The etch step (*Si)3SiF + HCl(g) → (*Si)2SiClF + *SiH (HCl breaking the Si-Si back bond) on Si(111), with one F on each top Si atom (1.15 nm² cell) was studied in r2SCAN+rVV10, where its Si-Cl distance at the transition state (a bond that the reaction forms) equals 2.33 Å, its Si-H distance at the transition state (a bond that the reaction forms) equals 1.84 Å, its chlorine–hydrogen separation in the transition state for the bond that breaks equals 1.46 angstrom, its TS bond distance of the Si–Si bond cleaved in the reaction equals 2.77 angstrom and its transition-state imaginary frequency ν‡ (lower limit) equals 682 cm-1.